Simulation summary

Task: estimate the HSE06 ΔSCF on r2SCAN+rVV10 geometries result for a surface In atom (bonded to 4 O, and to N of the adsorbate; 1.1 Å below the adsorbate-free surface's top heavy atom) beside intact adsorbed Zr(NMe2)4 on clean amorphous InGaZnO₄ surface (θ = 0.86 nm⁻²) (remark: its lab check passed, but had no case like this; one small patch, and a learned potential made the glass; partly dissociated, with a bond stretched by over 18%).
Answer: In 3d5/2 BE shift from the substrate signal -0.22 eV